Simulation summary

With r2SCAN+rVV10, we obtain for SiH4 on mono-H-terminated Si(100)-(2×1), both dimer atoms carrying one H each (molecular adsorbate, areal density 0.85 nm⁻²) a d_min(Si_ads···H_surf), nonbonded of 2.96 Å and a largest Δd(Si-H) on adsorption of 0.004 Å.
Calculations on SiH3(NiPr2) adsorbed on β-Si3N4(0001) with 6.0 NH2 and 6.0 NH per nm² (coverage 0.67 per nm², intact) with r2SCAN+rVV10 yield a d_min(Si_ads···H_surf), nonbonded of 2.85 Å and a largest Δd(Si-N) on adsorption of 0.011 Å.